With r2SCAN meta-GGA, we obtain for Cu1 S7 Si1 Tb3 in P6_3 (evaluated at temperature T = 600 K) a lattice thermal conductivity (a) of 1.1 W/(m K), a lattice thermal conductivity (b) of 1.1 W/(m K) and a lattice thermal conductivity (c) of 1.4 W/(m K).
Calculations on SrBOF3 in P21/c (at 600 K) with r2SCAN meta-GGA yield a lattice thermal conductivity of 1.5 W/(m K), an isotopically pure lattice thermal conductivity of 1.5 W/(m K), a lattice thermal conductivity in 100 nm grains of 1.4 W/(m K), a lattice thermal diffusivity of 0.46 mm²/s, an isochoric heat capacity of 3.17 MJ/(m³ K) and a heat capacity weighted anharmonic linewidth percent of frequency of 7.5.
With r2SCAN meta-GGA, we obtain for beta-Si3N4 in P63/m (at 600 K) a lattice thermal conductivity (a) of 54 W/(m K), a lattice thermal conductivity (b) of 54 W/(m K) and a lattice thermal conductivity (c) of 130 W/(m K).
Calculations on Bi1 Ca1 Se4 Y1 in P2/m (evaluated at temperature T = 600 K) with r2SCAN+rVV10 yield a lattice thermal conductivity of 1.7 W/(m K), an isotopically pure lattice thermal conductivity of 1.7 W/(m K), a lattice thermal conductivity in 100 nm grains of 1.3 W/(m K), a lattice thermal diffusivity of 1.1 mm²/s, an isochoric heat capacity of 1.45 MJ/(m³ K) and a heat capacity weighted anharmonic linewidth percent of frequency of 4.0.
Calculations on 2H-WS2 in P6_3/mmc (evaluated at temperature T = 300 K) with r2SCAN+rVV10 yield a lattice thermal conductivity of 140 W/(m K), an isotopically pure lattice thermal conductivity of 190 W/(m K), a lattice thermal conductivity in 100 nm grains of 32 W/(m K), a lattice thermal diffusivity of 70 mm²/s, an isochoric heat capacity of 1.93 MJ/(m³ K) and a heat capacity weighted anharmonic linewidth percent of frequency of 0.13. As measured, WS2 (P63/mmc) has a thermal conductivity of 53 W/(m K) (bilayer).
With r2SCAN meta-GGA, we obtain for Ca2BeSi2O7 in P-421m (at 300 K) a lattice thermal conductivity (a) of 3.8 W/(m K), a lattice thermal conductivity (b) of 3.8 W/(m K) and a lattice thermal conductivity (c) of 3.0 W/(m K).
With r2SCAN+U, we obtain for Cs1 F4 Ti1 in P4/nmm (evaluated at temperature T = 300 K) a lattice thermal conductivity (a) of 1.6 W/(m K), a lattice thermal conductivity (b) of 1.6 W/(m K) and a lattice thermal conductivity (c) of 0.65 W/(m K).
Calculations on Ca5 F1 Sb3 in I4/mcm (evaluated at temperature T = 600 K) with r2SCAN+rVV10 yield a lattice thermal conductivity of 0.72 W/(m K), an isotopically pure lattice thermal conductivity of 0.72 W/(m K), a lattice thermal conductivity in 100 nm grains of 0.67 W/(m K), a lattice thermal diffusivity of 0.49 mm²/s, an isochoric heat capacity of 1.49 MJ/(m³ K) and a heat capacity weighted anharmonic linewidth percent of frequency of 6.1.
With r2SCAN+U, we obtain for As2 Co2 O8 Sr1 in P-1 (evaluated at temperature T = 300 K) a lattice thermal conductivity of 1.4 W/(m K), an isotopically pure lattice thermal conductivity of 1.4 W/(m K), a lattice thermal conductivity in 100 nm grains of 1.2 W/(m K), a lattice thermal diffusivity of 0.57 mm²/s, an isochoric heat capacity of 2.43 MJ/(m³ K) and a heat capacity weighted anharmonic linewidth percent of frequency of 4.7.
With r2SCAN meta-GGA, we obtain for In1 La3 O6 in Cmc2_1 (evaluated at temperature T = 600 K) a lattice thermal conductivity (a) of 1.7 W/(m K), a lattice thermal conductivity (b) of 1.6 W/(m K) and a lattice thermal conductivity (c) of 2.1 W/(m K).
Calculations on Mo1 Se2 Te2 W1 in P-6m2 (evaluated at temperature T = 600 K) with r2SCAN+rVV10 yield a lattice thermal conductivity of 11 W/(m K), an isotopically pure lattice thermal conductivity of 11 W/(m K), a lattice thermal conductivity in 100 nm grains of 6.9 W/(m K), a lattice thermal diffusivity of 6.1 mm²/s, an isochoric heat capacity of 1.77 MJ/(m³ K) and a heat capacity weighted anharmonic linewidth percent of frequency of 0.75.
With r2SCAN meta-GGA, we obtain for alpha-BeSO4 (evaluated at temperature T = 600 K) a lattice thermal conductivity (a) of 6.8 W/(m K), a lattice thermal conductivity (b) of 6.8 W/(m K) and a lattice thermal conductivity (c) of 5.5 W/(m K).